{"compound": "intermetallic MgMnCo2", "space_group": "P4/mmm", "system": "-0.75% biaxial strain parallel to (001)", "method": "r²SCAN+SOC", "density of states within about 0.2 eV of the Fermi level [states/eV per atom]": 0.829, "largest spin moment on one atom [μB]": 2.611, "largest orbital moment on one atom, in size [μB]": 0.021}
{"compound": "intermetallic BaYZn4", "space_group": "C2/m", "method": "HSE06 hybrid DFT", "calculated band gap [eV]": 0.0}